DFT results

- WC-type MoN (space group P-6m2), +2.25% shear strain between [1-100] and [11-20]: GW (G0W0 from PBEsol) mean density of states in a window of roughly ±0.2 eV centred on E_F 0.536 states/eV per atom, mean carrier speed at the Fermi energy 6.480 10⁵ m/s
- CdMg3TeSSe2 (space group #38): r²SCAN calculated smallest direct gap 1.794 eV
- Ni6In5Sn (space group #155): r²SCAN mean density of states in a window of roughly ±0.4 eV centred on E_F 0.508 states/eV per atom, ω_max(Γ) of the simulation cell 227.0 cm-1, excess enthalpy over a mechanical mixture of P63/mmc NiSn and P63/mmc NiIn -3.479 meV atom⁻¹
- GaSeI (space group C2/m): HSE06+D3 calculated smallest direct gap 2.090 eV
- AuBPAs (space group #25): MS-PBEl mean density of states in a window of roughly ±0.2 eV centred on E_F 0.192 states/eV per atom, mean carrier speed at the Fermi energy 7.497 10⁵ m/s
- Ba4Zn2BiAsSb2 (space group #6): HSE electron band mass 0.45 m_0
- In5P2N2Sb (space group #8): r²SCAN crystal density 5.789 g/cm³, mean nearest-neighbour distance 2.356 Å, unit-cell edge length a 13.13 Å, cell length b 3.984 Å, cell parameter along the c axis 9.929 Å, angle β between the conventional lattice vectors a and c 119.8 °
- WMoCoAl (space group #216): r²SCAN lowest optical-branch frequency at the BZ center (negative for an imaginary mode) 163.6 cm-1
- TlSiS3 (space group #162): SOGGA electron band mass 0.18 m_0
- HfVPt2 (space group #74): r2SCAN+SOC V/N 16.4 Å³/atom
- Ag4Cd (space group #71): r²SCAN crystal density 10.13 g/cm³, mean nearest-neighbour distance 2.897 Å, unit-cell edge length a 2.922 Å, cell length b 4.146 Å, cell parameter along the c axis 14.71 Å, average of the 12 shortest interatomic distances from the Cd site 2.946 Å
- Pb5C3Ge2 (space group #119): MGGAC (remark: doubtful) mean density of states in a window of roughly ±0.2 eV centred on E_F 0.147 states/eV per atom
- K2NiF4-type dicalcium silicate: WC (remark: without LO-TO splitting) top zone-centre optical mode 756 cm-1
- LaRhAsO (space group #129): MACE-MPA-0 (machine-learned potential) elastic stiffness constant C44 36.94 GPa, Hill-averaged Poisson ratio 0.310, polycrystalline longitudinal sound velocity 4.465 km/s, transverse sound velocity v_t of the polycrystalline aggregate 2.344 km/s, Debye temperature from elastic constants 297.6 K
- Nb2BAs (space group #194): GGA-PBEsol ΔH_f -0.76 eV per atom
- nickel dioxide (NiO2) (space group #186), ε_biax = +1.5% in the (0001) plane: vdW-DF-cx (remark: doubtful: it relaxed to a cell whose proportions differ from the given one's by over 8%) ΔE vs. the undeformed cell 5.688 meV atom⁻¹, mean in-plane stress (negative in compression) 6.070 GPa
- NbNiIrPt (space group Pmmm): r²SCAN V/N 14.3 Å³/atom
- GaAlAsSb (space group #156), external pressure of 4 GPa: TASK calculated energy gap 1.38 eV
- GaAl4N5 (space group I4/m): SevenNet-l3i5 (machine-learned potential) ΔH_f -1.01 eV per atom
- AgAuAl2S4 (space group I-4): PET-MAD-S 1.6 (machine-learned potential) (remark: doubtful: the cell and its end members may not have kept one structure) excess enthalpy over a mechanical mixture of I-42d AgAlS2 and I-42d AuAlS2 -0.493 meV atom⁻¹
- BAl6Sb6As (space group #160): HSE V/N 26.8 Å³/atom
- Mo2W2Se7S (space group #8), under uniaxial strain of -0.5% in the [001] direction: rVV10 V/N 21.0 Å³/atom
- Ti3MoGe2 (space group P-3m1): r²SCAN mean density of states in a window of roughly ±0.2 eV centred on E_F 0.680 states/eV per atom, isotropically averaged Drude plasma energy 3.440 eV, in-plane Drude plasma frequency 2.873 eV, Drude plasma frequency for light polarized along c 4.359 eV, direction-averaged ρλ 13.53 10⁻¹⁶ Ω m², ρλ perpendicular to the c-axis 16.78 10⁻¹⁶ Ω m²
- Ag4LiI5 (space group #166), constrained to the Na4LiI5 lattice: r²SCAN (remark: without LO-TO splitting) top zone-centre optical mode 199 cm-1